Relaxed structures from a DFT study of interstitial O near the interface of amorphous Hf0.5Zr0.5O2 on amorphous SiO2

They can include metastable forms and reference structures, such as a clean host or a free molecule. Learned potentials proposed many of the starting structures, and made any amorphous part.

A periodic cell (Hf20O151Si35Zr20, charge -1, net moment 1 μB), relaxed in r2SCAN:
226
Lattice="11 0 0 0 11 0 0 0 24.4819" pbc="T T T"
O 7.069 3.669 0.132
Hf 8.07 7.359 0.147
Si 8.025 2.334 0.219
Zr 3.276 10.739 0.245
O 1.234 3.262 0.534
O 0.77 8.658 0.451
O 7.042 1.21 0.926
Hf 4.349 7.609 0.921
O 9.364 2.762 1.057
Zr 10.65 4.652 1.157
O 1.555 0.261 1.299
O 8.747 5.731 1.279
O 6.284 7.992 1.271
Hf 10.791 10.251 1.259
O 9.061 8.702 1.457
Zr 7.331 10.082 1.54
O 3.978 0.852 1.855
O 3.402 9.243 1.902
O 9.143 0.188 2.029
Zr 2.267 2.152 2.085
O 0.59 5.984 2.328
O 4.229 3.303 2.412
O 3.412 6.704 2.452
Hf 5.712 1.916 2.628
O 7.441 2.938 2.896
O 5.873 10.819 2.905
Hf 7.828 4.938 2.954
O 0.283 9.141 2.982
O 0.315 1.733 3.053
Hf 9.346 1.948 3.161
O 9.809 4.176 3.192
O 5.897 5.476 3.343
Hf 1.716 7.667 3.3
O 1.812 3.721 3.364
O 7.68 9.323 3.428
Zr 3.724 10.475 3.538
Zr 3.882 4.972 3.586
Zr 9.439 8.371 3.609
O 8.29 6.678 3.94
O 2.656 1.127 3.981
Zr 0.324 5.099 4.381
O 8.36 0.695 4.483
O 2.81 8.811 4.529
O 5.555 1.719 4.615
O 2.228 6.056 4.623
O 0.014 7.183 4.592
Zr 6.745 10.345 4.934
Hf 1.185 2.132 5.019
O 7.503 4.468 5.176
O 4.733 10.307 5.22
O 10.008 2.509 5.262
O 3.922 3.948 5.34
Zr 6.612 6.41 5.313
O 6.217 8.371 5.392
O 0.348 0.323 5.595
O 4.597 6.376 5.589
O 9.379 9.046 5.559
O 1.286 3.995 5.814
O 10.052 5.337 6.037
Hf 4.276 8.465 6.223
Zr 9.316 0.514 6.301
Hf 4.555 2.226 6.265
Zr 8.8 3.766 6.479
O 2.509 1.747 6.628
Hf 2.797 5.307 6.591
Zr 10.025 7.364 6.6
O 7.442 10.782 6.802
O 7.916 6.788 6.868
O 3.09 9.899 7.105
Zr 1.201 10.325 7.093
O 0.765 8.349 7.235
O 8.506 1.968 7.435
O 5.014 0.678 7.508
O 3.261 7.099 7.543
O 5.909 3.017 7.559
O 1.148 5.684 7.823
O 10.313 10.64 7.92
O 3.383 3.91 8.017
O 5.171 8.86 7.987
O 0.153 2.998 8.111
O 5.637 5.844 8.341
O 8.704 4.508 8.371
Zr 6.82 1.114 8.457
Zr 1.987 2.4 8.619
O 9.806 7.051 8.632
O 1.829 0.354 8.816
Hf 7.807 6.367 8.873
Hf 1.713 7.403 8.933
Hf 3.911 10.614 8.921
Zr 10.674 4.655 9.124
Hf 5.091 3.917 9.296
Hf 4.824 7.577 9.479
O 8.268 0.018 9.618
O 3.854 1.837 9.61
O 3.137 8.812 9.564
O 6.936 7.942 9.71
O 5.796 10.834 9.772
Zr 10.228 10.437 9.93
O 0.456 8.727 9.976
O 6.574 2.703 10.068
O 3.271 6.318 10.15
O 6.401 5.286 10.185
O 0.75 6.036 10.259
O 1.377 3.558 10.418
O 8.978 5.854 10.585
O 9.752 3.498 10.742
Zr 7.163 9.714 10.825
O 10.974 0.845 11.014
Zr 10.283 7.353 11.006
O 9.152 9.054 11.052
O 3.967 3.916 11.155
Hf 7.852 3.99 11.215
O 5.088 8.595 11.305
O 3.74 10.851 11.444
Hf 4.029 1.894 11.646
Hf 2.361 5.266 11.582
Hf 0.143 2.59 11.852
Si 4.139 9.514 12.257
O 0.863 6.965 12.409
O 7.33 10.936 12.364
O 2.22 1.949 12.499
O 7.985 2.529 12.558
O 7.493 5.377 12.639
O 5.5 1.787 12.907
O 2.833 8.837 12.957
Si 7.053 1.333 13.114
O 0.748 4.289 13.085
O 7.192 8.047 13.116
O 3.332 5.928 13.214
O 9.562 7.152 13.18
Si 7.982 6.651 13.446
O 5.133 9.795 13.543
O 0.083 1.912 13.798
Si 0.126 7.155 13.819
Si 1.602 1.436 13.947
O 1.666 10.861 14.095
Si 6.119 8.688 14.192
Si 2.035 9.328 14.279
O 9.412 4.141 14.482
Si 4.216 6.096 14.531
O 0.632 8.536 14.471
Si 0.036 4.409 14.571
O 5.234 7.38 14.57
O 7.344 1.056 14.699
O 5.011 4.685 14.764
O 0.221 6.005 14.91
O 2.599 2.118 15.006
O 7.88 6.245 15.015
O 7.038 9.449 15.309
Si 8.35 4.772 15.545
O 2.953 9.198 15.602
Si 7.602 10.919 15.791
O 0.573 3.733 15.933
O 3.367 6.292 15.925
O 7.091 3.849 16.001
Si 5.471 3.91 16.112
O 4.816 2.431 16.302
O 9.16 10.952 16.29
Si 3.276 1.962 16.462
O 9.253 5.04 16.844
O 3.026 0.464 16.975
O 0.253 1.363 17.037
Si 3.267 9.881 17.027
O 6.845 0.281 17.175
Si 0.807 2.886 17.278
O 4.878 4.731 17.4
Si 4.073 6.145 17.378
O 4.8 9.768 17.438
O 2.416 2.877 17.494
Si 9.893 0.646 17.561
O 5.222 7.25 17.642
O 2.416 9.095 18.147
Si 6.095 10.299 18.19
O 9.06 1.835 18.337
Si 8.933 5.632 18.291
O 7.583 6.463 18.271
O 2.973 6.454 18.528
O 6.938 8.97 18.596
O 0.102 3.415 18.651
O 10.159 6.583 18.696
Si 6.415 7.442 18.704
O 10.201 10.533 18.702
O 8.713 4.355 19.248
Si 2.581 7.887 19.215
Si 9.641 3.039 19.273
O 5.834 0.132 19.548
O 1.169 7.72 19.917
Si 10.649 7.263 20.062
O 5.952 7.072 20.216
Si 9.78 10.189 20.231
O 3.682 8.33 20.335
O 9.787 8.588 20.418
O 8.29 10.713 20.546
Si 6.861 0.429 20.757
O 7.081 2.016 20.911
O 9.617 2.638 20.855
O 10.472 6.151 21.228
Si 4.755 7.491 21.229
O 10.834 10.905 21.239
Si 8.269 2.721 21.763
O 3.961 6.205 21.8
O 7.797 4.218 22.141
O 6.186 10.888 22.112
O 5.42 8.398 22.411
Si 0.401 0.309 22.694
O 0.985 1.842 22.684
O 1.091 7.462 22.661
Si 10.711 6.558 22.781
O 2.616 4.079 22.875
O 5.221 4.182 22.85
Si 3.894 5.107 23.008
O 1.699 10.248 22.991
O 8.452 1.933 23.177
Si 6.111 9.675 23.151
Si 6.717 4.593 23.302
O 9.492 7.446 23.299
Si 1.972 2.772 23.603
Si 1.612 8.649 23.585
O 6.823 6.139 23.658
O 10.879 5.309 23.786
O 7.515 9.332 23.886
O 10.412 10.992 23.9
O 3.188 8.597 23.953
O 3.1 1.757 24.177
O 3.943 5.925 24.394
O 5.237 10.18 24.433

A periodic cell (Hf20O151Si35Zr20, charge +1, net moment 1 μB), relaxed in r2SCAN:
226
Lattice="11 0 0 0 11 0 0 0 24.4819" pbc="T T T"
O 7.053 3.691 0.097
Hf 8.044 7.349 0.12
Si 8.015 2.372 0.186
Zr 3.292 10.743 0.22
O 0.761 8.666 0.426
O 1.233 3.279 0.586
O 7.055 1.245 0.924
Hf 4.341 7.578 0.915
O 9.338 2.791 1.072
Zr 10.613 4.664 1.12
O 6.259 7.989 1.244
Hf 10.811 10.268 1.238
O 1.596 0.247 1.293
O 8.736 5.804 1.407
O 9.07 8.717 1.384
Zr 7.302 10.091 1.471
O 3.984 0.861 1.877
O 3.38 9.211 1.919
O 9.12 0.152 1.994
Zr 2.261 2.109 2.09
O 0.66 5.893 2.33
O 4.197 3.333 2.525
O 3.465 6.678 2.509
Hf 5.693 1.936 2.687
O 0.29 9.1 2.935
O 5.865 10.805 2.914
O 0.284 1.618 2.999
O 7.419 2.973 2.954
Hf 9.316 1.911 3.093
Hf 7.902 4.949 3.125
O 9.847 4.137 3.211
Hf 1.739 7.657 3.293
O 7.603 9.175 3.318
Zr 9.409 8.304 3.435
Zr 3.736 10.44 3.518
O 1.744 3.567 3.605
O 5.97 5.471 3.582
Zr 3.965 5.024 3.715
O 2.599 1.02 3.963
O 8.392 6.65 4.186
Zr 0.382 5.055 4.346
O 8.261 0.629 4.38
O 0.009 7.161 4.495
O 5.418 1.699 4.644
O 2.763 8.79 4.57
O 2.237 5.993 4.688
Zr 6.729 10.17 4.848
Hf 1.149 1.948 5.016
O 10.069 2.37 5.205
O 4.727 10.214 5.231
O 7.711 4.434 5.315
O 9.358 9.089 5.364
O 3.959 3.924 5.462
Zr 6.617 6.302 5.549
O 6.229 8.254 5.482
O 0.345 0.137 5.605
O 4.529 6.374 5.622
O 1.372 3.904 5.896
Zr 9.293 0.357 6.106
O 10.271 5.297 6.08
Hf 4.207 8.43 6.23
Hf 4.466 2.135 6.343
Zr 9.978 7.36 6.343
O 2.443 1.585 6.638
Zr 9.042 3.651 6.554
O 7.398 10.613 6.74
Hf 2.941 5.274 6.757
O 8.18 6.794 7.039
O 8.422 1.839 7.177
Zr 1.04 10.132 7.177
O 0.558 8.127 7.312
O 2.968 9.836 7.3
O 4.955 0.522 7.549
O 3.054 7.18 7.482
O 5.93 2.79 7.644
O 6.224 5.732 7.6
O 9.989 10.41 7.813
O 0.108 3.048 7.934
O 3.375 3.614 8.015
O 5.12 8.684 8.019
O 1.31 5.516 8.094
Zr 6.858 0.898 8.258
O 4.961 5.589 8.284
O 8.845 4.251 8.494
Zr 1.86 2.239 8.603
O 1.171 0.329 8.804
Hf 7.827 6.056 8.95
Hf 1.693 7.369 9.032
Hf 4.055 10.435 9.017
Hf 5.052 3.662 9.325
Zr 10.823 4.636 9.259
O 9.771 6.531 9.253
Hf 4.766 7.435 9.529
O 3.541 1.454 9.596
O 8.472 1.111 9.698
O 3.133 8.697 9.694
O 6.083 10.409 9.654
O 0.418 8.855 9.845
Zr 10.218 10.686 9.812
O 6.817 7.486 9.895
O 6.802 4.555 10.021
O 3.296 6.15 10.104
O 6.011 2.104 10.237
O 1.355 3.499 10.358
Hf 7.967 2.872 10.605
O 0.842 6.131 10.624
O 9.011 9.241 10.716
O 9.805 3.719 10.926
O 10.899 0.932 11.127
O 3.964 3.737 11.107
Zr 10.322 7.582 11.056
Zr 7.027 9.335 11.092
O 5.027 8.366 11.421
O 3.876 10.672 11.397
Hf 4.139 1.72 11.607
Hf 2.473 5.085 11.605
Hf 0.193 2.645 11.971
O 8.819 6.6 12.023
O 7.26 10.886 12.245
Si 4.12 9.373 12.336
O 2.306 1.927 12.476
O 7.899 2.404 12.487
O 0.33 7.775 12.713
O 5.443 1.649 13.049
Si 7.001 1.209 13.138
O 0.935 4.365 13.076
O 3.381 5.93 13.144
O 7.178 8.216 13.123
O 2.843 8.757 13.103
Si 8.291 7.043 13.466
O 5.147 9.783 13.551
O 0.21 1.927 13.847
Si 1.735 1.445 13.962
O 1.831 10.872 14.106
O 9.559 4.173 14.348
O 7.609 5.868 14.328
Si 10.997 7.575 14.272
Si 6.083 8.694 14.288
O 9.391 7.784 14.406
Si 0.154 4.559 14.542
Si 4.236 6.061 14.504
O 5.262 7.34 14.537
Si 2.214 9.374 14.483
O 7.442 0.911 14.661
O 4.99 4.632 14.711
O 0.362 6.126 14.836
O 2.701 2.16 15.016
O 0.897 8.65 15.056
Si 8.326 4.743 15.262
O 6.982 9.4 15.433
O 3.319 9.346 15.656
O 7.147 3.779 15.842
O 0.623 3.845 15.905
O 3.393 6.297 15.885
Si 7.631 10.864 15.858
Si 5.532 3.91 16.068
O 9.181 10.9 16.35
O 4.872 2.454 16.364
Si 3.324 2.011 16.502
O 9.081 5.398 16.526
O 3.026 0.532 17.048
O 0.268 1.432 16.971
O 6.821 0.32 17.173
Si 0.837 2.954 17.228
Si 3.321 9.962 17.15
O 5.021 4.825 17.325
Si 4.148 6.205 17.327
O 2.44 2.957 17.479
Si 9.964 0.654 17.562
O 5.251 7.369 17.557
O 4.755 9.868 17.795
Si 8.877 5.71 18.089
O 2.353 9.085 18.093
O 9.105 1.81 18.346
O 7.558 6.554 18.283
Si 6.149 10.399 18.3
O 3.056 6.476 18.492
O 0.102 3.492 18.572
O 10.137 6.565 18.603
O 6.991 9.054 18.642
Si 6.4 7.543 18.684
O 10.322 10.563 18.706
O 8.656 4.345 18.917
Si 9.64 3.105 19.176
Si 2.562 7.883 19.168
O 5.946 0.266 19.628
O 1.157 7.626 19.847
Si 10.622 7.235 19.98
O 5.878 7.14 20.168
Si 9.856 10.201 20.216
O 3.599 8.371 20.334
O 9.816 8.594 20.36
O 8.392 10.778 20.576
Si 6.982 0.517 20.82
O 9.652 2.848 20.789
O 7.167 2.105 20.944
O 10.436 6.152 21.18
Si 4.702 7.551 21.199
O 10.911 10.899 21.239
Si 8.345 2.851 21.751
O 3.944 6.263 21.822
O 7.819 4.326 22.139
O 6.295 10.973 22.172
O 5.391 8.485 22.358
O 1.065 7.482 22.633
Si 0.436 0.329 22.693
O 1.001 1.867 22.713
Si 10.684 6.57 22.725
O 5.205 4.206 22.806
O 2.6 4.104 22.895
Si 3.883 5.132 22.992
O 1.738 10.271 23.014
Si 6.117 9.71 23.128
O 8.549 2.044 23.162
Si 6.692 4.623 23.275
O 9.453 7.431 23.265
Si 1.975 2.802 23.633
Si 1.614 8.651 23.566
O 6.763 6.162 23.675
O 10.84 5.33 23.768
O 10.437 0.016 23.895
O 7.504 9.32 23.882
O 3.19 8.593 23.96
O 3.097 1.79 24.237
O 3.927 5.908 24.407
O 5.26 10.214 24.438

A periodic cell (Hf20O151Si35Zr20, net moment 2 μB), relaxed in r2SCAN:
226
Lattice="11 0 0 0 11 0 0 0 24.4819" pbc="T T T"
Hf 8.062 7.356 0.139
Si 8.005 2.32 0.224
O 7.054 3.66 0.156
Zr 3.274 10.743 0.215
O 1.229 3.255 0.525
O 0.755 8.664 0.465
O 7.029 1.199 0.948
Hf 4.343 7.606 0.896
O 9.347 2.743 1.066
Zr 10.644 4.631 1.137
O 1.572 0.251 1.304
O 8.748 5.72 1.268
O 6.274 7.992 1.279
Hf 10.791 10.269 1.274
O 9.034 8.686 1.48
Zr 7.3 10.055 1.552
O 3.98 0.856 1.839
O 3.384 9.229 1.891
O 9.116 0.152 2.055
Zr 2.261 2.148 2.069
O 0.584 5.973 2.313
O 4.225 3.3 2.441
O 3.405 6.693 2.434
Hf 5.704 1.909 2.642
O 7.427 2.934 2.921
Hf 7.831 4.93 2.923
O 5.847 10.807 2.917
O 0.29 1.684 3.032
O 0.272 9.137 2.987
Hf 9.324 1.925 3.158
O 9.795 4.163 3.187
O 5.912 5.479 3.321
Hf 1.682 7.636 3.251
O 1.757 3.683 3.362
O 7.62 9.283 3.466
Zr 3.709 10.47 3.494
Zr 3.91 4.997 3.591
Zr 9.418 8.38 3.606
O 8.277 6.667 3.938
O 2.653 1.119 3.971
Zr 0.307 5.078 4.363
O 8.329 0.673 4.492
O 2.797 8.768 4.516
O 5.557 1.679 4.643
O 2.205 6.031 4.6
O 10.992 7.171 4.568
Hf 1.169 2.11 4.99
Zr 6.705 10.343 4.954
O 9.993 2.482 5.25
O 7.472 4.465 5.211
O 4.685 10.275 5.202
O 3.895 3.902 5.333
Zr 6.63 6.407 5.296
O 4.586 6.342 5.471
O 6.178 8.37 5.532
O 0.344 0.293 5.567
O 9.377 9.053 5.563
O 1.257 3.963 5.811
O 10.048 5.326 6.026
Hf 4.183 8.407 6.11
Zr 9.318 0.489 6.284
Hf 4.528 2.196 6.267
Zr 8.801 3.759 6.471
O 2.472 1.689 6.64
Hf 2.761 5.251 6.553
Zr 10.043 7.368 6.578
O 7.431 10.773 6.826
O 7.945 6.801 6.853
Zr 1.242 10.344 7.074
O 0.777 8.364 7.216
O 3.127 9.843 7.161
O 8.509 1.958 7.423
O 3.2 7.067 7.417
O 5.007 0.642 7.523
O 5.876 2.986 7.571
O 1.128 5.66 7.812
O 10.356 10.649 7.902
O 3.358 3.882 8.018
O 0.138 2.983 8.127
O 5.082 8.761 8.083
O 5.675 5.831 8.316
Zr 6.839 1.123 8.443
O 8.69 4.511 8.373
Zr 1.967 2.386 8.634
O 9.826 7.066 8.624
O 1.841 0.325 8.846
Hf 7.836 6.383 8.842
Hf 1.731 7.362 8.87
Hf 3.929 10.658 8.969
Zr 10.661 4.638 9.141
Hf 5.069 3.939 9.293
O 3.277 8.735 9.503
O 8.319 0.043 9.62
O 3.855 1.826 9.622
Hf 4.911 7.449 9.666
O 6.97 7.992 9.661
O 5.838 10.828 9.768
Zr 10.296 10.439 9.906
O 0.539 8.715 9.962
O 6.583 2.787 10.06
O 3.287 6.263 10.127
O 6.302 5.415 10.235
O 0.767 6.027 10.242
O 1.364 3.547 10.426
O 8.98 5.872 10.57
O 9.736 3.513 10.769
Zr 7.237 9.756 10.832
O 10.995 0.856 11.001
Zr 10.32 7.353 10.989
O 9.211 9.066 11.028
O 3.956 3.902 11.165
Hf 7.836 4.03 11.235
O 5.125 8.564 11.38
O 3.77 10.823 11.406
Hf 2.339 5.253 11.611
Hf 4.011 1.899 11.664
Hf 0.13 2.589 11.867
Si 4.173 9.526 12.292
O 0.894 6.954 12.398
O 7.358 10.985 12.354
O 2.207 1.926 12.505
O 7.949 2.584 12.58
O 7.471 5.444 12.621
O 5.485 1.781 12.912
O 2.856 8.864 12.976
Si 7.046 1.363 13.133
O 0.781 4.289 13.085
O 7.243 8.108 13.128
O 3.357 5.95 13.19
O 9.593 7.152 13.154
Si 8.003 6.693 13.446
O 5.164 9.842 13.564
O 0.073 1.93 13.809
Si 0.15 7.154 13.81
Si 1.591 1.441 13.967
O 1.637 10.866 14.107
Si 6.149 8.722 14.206
Si 2.04 9.343 14.297
O 9.425 4.167 14.462
Si 4.24 6.12 14.515
O 5.261 7.404 14.537
O 0.645 8.534 14.46
Si 0.051 4.412 14.575
O 7.342 1.074 14.708
O 5.025 4.707 14.744
O 0.248 6.007 14.9
O 2.6 2.126 15.007
O 7.909 6.271 15.006
O 7.055 9.473 15.332
Si 8.364 4.791 15.537
O 2.957 9.223 15.616
Si 7.611 10.947 15.812
O 0.571 3.734 15.938
O 3.388 6.327 15.902
O 7.099 3.873 15.979
Si 5.479 3.934 16.098
O 4.822 2.455 16.283
O 9.17 10.985 16.297
Si 3.285 1.986 16.465
O 9.265 5.046 16.838
O 3.041 0.489 16.984
Si 3.274 9.907 17.042
O 0.268 1.373 17.058
O 6.85 0.308 17.192
Si 0.815 2.899 17.294
O 4.881 4.755 17.38
Si 4.081 6.173 17.363
O 4.809 9.782 17.435
O 2.426 2.904 17.493
Si 9.902 0.663 17.578
O 5.236 7.269 17.633
O 2.42 9.125 18.162
Si 6.099 10.313 18.197
O 9.069 1.852 18.349
Si 8.943 5.644 18.284
O 7.595 6.479 18.257
O 2.975 6.481 18.506
O 6.95 8.987 18.592
O 0.11 3.432 18.664
O 10.172 6.593 18.685
Si 6.429 7.458 18.697
O 10.194 10.54 18.712
O 8.719 4.374 19.249
Si 2.584 7.904 19.214
Si 9.645 3.057 19.286
O 5.822 0.134 19.559
O 1.175 7.73 19.923
Si 10.655 7.269 20.056
O 5.965 7.087 20.209
Si 9.765 10.188 20.236
O 3.688 8.334 20.337
O 9.783 8.586 20.418
O 8.275 10.709 20.557
Si 6.85 0.431 20.767
O 7.072 2.018 20.92
O 9.609 2.654 20.868
O 10.475 6.151 21.218
Si 4.763 7.489 21.221
O 10.811 10.902 21.254
Si 8.258 2.724 21.771
O 3.975 6.195 21.783
O 6.173 10.888 22.124
O 7.787 4.218 22.165
O 5.42 8.386 22.421
Si 0.382 0.315 22.7
O 0.971 1.845 22.679
O 1.08 7.457 22.675
Si 10.704 6.548 22.772
O 2.603 4.081 22.861
O 5.207 4.168 22.868
Si 3.885 5.105 22.994
O 1.679 10.252 23.002
O 8.433 1.927 23.184
Si 6.108 9.667 23.153
Si 6.7 4.584 23.321
O 9.483 7.433 23.297
Si 1.964 2.774 23.585
Si 1.592 8.651 23.592
O 6.799 6.13 23.688
O 10.867 5.295 23.777
O 10.406 0.011 23.923
O 3.172 8.606 23.945
O 7.511 9.329 23.895
O 3.092 1.757 24.164
O 3.919 5.929 24.378
O 5.235 10.16 24.447

A periodic cell (Hf20O151Si35Zr20, charge -2), relaxed in r2SCAN:
226
Lattice="11 0 0 0 11 0 0 0 24.4819" pbc="T T T"
O 7.034 3.682 0.095
Si 7.987 2.357 0.221
Hf 8.049 7.359 0.196
Zr 3.293 10.79 0.221
O 1.22 3.283 0.538
O 0.746 8.733 0.503
O 7.005 1.246 0.934
Hf 4.32 7.646 0.911
O 9.321 2.776 1.069
Zr 10.6 4.644 1.206
O 1.59 0.287 1.274
O 6.256 7.991 1.256
O 8.693 5.764 1.386
Hf 10.793 10.342 1.357
O 9.036 8.717 1.479
Zr 7.299 10.103 1.544
O 3.984 0.906 1.839
O 3.439 9.303 1.876
O 9.061 0.188 2.04
Zr 2.235 2.162 2.09
O 0.552 5.982 2.344
O 4.175 3.362 2.449
O 3.372 6.745 2.432
Hf 5.68 1.975 2.663
O 7.404 2.997 2.941
O 5.872 10.859 2.925
O 0.231 1.591 2.991
O 0.246 9.152 3.016
Hf 7.819 5.013 3.129
Hf 9.287 1.95 3.177
O 9.787 4.16 3.227
Hf 1.656 7.661 3.314
O 1.626 3.63 3.384
O 7.6 9.254 3.413
O 5.898 5.513 3.453
Zr 3.736 10.502 3.513
Zr 3.933 5.073 3.615
Zr 9.379 8.348 3.619
O 2.603 1.107 3.946
O 8.329 6.669 4.151
Zr 0.301 5.074 4.42
O 8.296 0.681 4.485
O 2.79 8.825 4.495
O 5.453 1.759 4.62
O 2.183 6.038 4.603
O 10.994 7.184 4.612
Hf 1.158 2.114 5.004
Zr 6.736 10.251 4.956
O 10.004 2.479 5.242
O 4.74 10.274 5.198
O 3.907 3.954 5.311
O 7.505 4.466 5.317
O 4.46 6.396 5.499
O 6.184 8.275 5.455
O 9.368 9.116 5.524
O 0.331 0.299 5.587
Zr 6.52 6.304 5.708
O 1.293 3.974 5.83
O 10.072 5.312 6.102
Hf 4.216 8.462 6.171
Zr 9.296 0.426 6.27
Hf 4.54 2.276 6.313
O 2.488 1.736 6.605
Zr 8.85 3.693 6.554
Hf 2.816 5.292 6.582
Zr 10.024 7.361 6.583
O 7.42 10.733 6.809
O 8.027 6.963 6.943
O 3.069 9.91 7.077
Zr 1.177 10.303 7.081
O 0.789 8.31 7.22
O 5.01 0.695 7.498
O 8.543 1.888 7.451
O 5.999 3.023 7.53
O 3.291 7.103 7.541
O 3.471 3.854 7.949
O 1.24 5.622 7.869
O 5.841 5.94 7.931
O 5.149 8.929 7.94
O 10.27 10.539 7.896
O 0.125 3.016 8.107
O 8.707 4.477 8.401
Zr 6.819 1.101 8.455
Zr 1.976 2.39 8.582
O 9.939 6.896 8.63
O 1.749 0.337 8.782
Hf 7.82 6.34 8.892
Hf 1.727 7.396 8.913
Hf 3.896 10.598 8.9
Zr 10.698 4.7 9.132
Hf 5.234 4.025 9.212
Hf 4.875 7.555 9.33
O 3.148 8.774 9.546
O 8.265 0.005 9.618
O 3.767 1.731 9.559
O 6.951 7.946 9.662
O 5.787 10.835 9.773
Zr 10.234 10.432 9.914
O 0.469 8.728 9.959
O 6.538 2.676 10.055
O 3.395 6.237 10.057
O 6.508 5.237 10.181
O 0.837 6.043 10.295
O 1.412 3.557 10.393
O 9.011 5.884 10.633
O 9.78 3.532 10.759
Zr 7.166 9.697 10.807
O 10.973 0.859 10.985
Zr 10.336 7.355 11.028
O 9.165 9.037 11.031
O 4.03 3.877 11.059
Hf 7.863 4.023 11.235
O 5.103 8.557 11.233
O 3.726 10.808 11.417
Hf 2.473 5.212 11.492
Hf 4.085 1.857 11.554
Hf 0.176 2.599 11.831
Si 4.154 9.463 12.196
O 0.88 6.996 12.433
O 7.37 10.903 12.362
O 2.291 1.974 12.459
O 7.984 2.514 12.547
O 7.557 5.352 12.712
O 5.512 1.732 12.873
O 2.874 8.775 12.942
Si 7.069 1.306 13.092
O 0.75 4.276 13.099
O 7.216 8.03 13.112
O 3.385 5.878 13.164
O 9.588 7.186 13.226
Si 8.023 6.654 13.478
O 5.153 9.762 13.482
O 0.138 1.849 13.752
Si 0.155 7.177 13.843
Si 1.673 1.432 13.893
O 1.802 10.858 14.048
Si 6.126 8.67 14.163
Si 2.098 9.313 14.258
O 9.429 4.144 14.511
Si 4.241 6.069 14.494
O 5.248 7.359 14.544
O 0.679 8.557 14.495
Si 0.054 4.424 14.575
O 7.349 1.041 14.689
O 5.041 4.666 14.757
O 0.248 6.017 14.928
O 2.617 2.14 14.986
O 7.909 6.267 15.056
O 7.013 9.438 15.304
Si 8.368 4.784 15.565
O 3.007 9.176 15.593
Si 7.576 10.907 15.787
O 0.579 3.725 15.935
O 3.382 6.275 15.885
O 7.108 3.86 16.029
Si 5.486 3.906 16.115
O 4.826 2.429 16.309
O 9.124 10.928 16.328
Si 3.281 1.962 16.441
O 3.03 0.456 16.933
O 9.274 5.046 16.867
O 0.233 1.35 17.034
Si 3.252 9.874 17.022
O 6.787 0.276 17.153
Si 0.803 2.868 17.271
Si 4.084 6.153 17.342
O 4.871 4.729 17.393
O 2.412 2.85 17.491
O 4.755 9.745 17.523
Si 9.878 0.638 17.576
O 5.254 7.238 17.598
O 2.352 9.103 18.121
Si 6.077 10.3 18.201
O 9.045 1.832 18.345
Si 8.948 5.636 18.311
O 7.604 6.476 18.293
O 2.984 6.484 18.486
O 0.102 3.396 18.65
O 6.939 8.977 18.588
O 10.175 6.578 18.733
Si 6.418 7.447 18.69
O 10.208 10.546 18.733
Si 2.572 7.903 19.192
Si 9.639 3.033 19.279
O 8.717 4.354 19.259
O 5.833 0.143 19.555
O 1.191 7.695 19.944
Si 10.664 7.261 20.1
O 5.93 7.08 20.195
O 3.686 8.366 20.29
Si 9.778 10.197 20.26
O 9.812 8.596 20.439
O 8.275 10.697 20.549
Si 6.86 0.436 20.764
O 7.086 2.021 20.904
O 9.616 2.639 20.861
Si 4.737 7.519 21.206
O 10.473 6.162 21.272
O 10.791 10.93 21.29
Si 8.264 2.733 21.767
O 3.922 6.245 21.774
O 7.782 4.232 22.118
O 6.183 10.905 22.119
O 5.406 8.422 22.386
Si 0.368 0.346 22.742
O 0.952 1.879 22.695
O 1.053 7.491 22.725
O 5.2 4.23 22.807
Si 10.679 6.578 22.831
O 2.587 4.12 22.867
Si 3.87 5.146 22.987
O 1.666 10.284 23.006
Si 6.114 9.679 23.149
O 8.439 1.95 23.181
Si 6.7 4.618 23.278
O 9.456 7.468 23.324
Si 1.954 2.808 23.602
O 6.828 6.158 23.64
Si 1.571 8.698 23.63
O 10.818 5.325 23.835
O 3.159 8.639 23.949
O 7.509 9.335 23.888
O 10.402 0.045 23.969
O 3.103 1.793 24.131
O 3.928 5.963 24.369
O 5.244 10.187 24.43
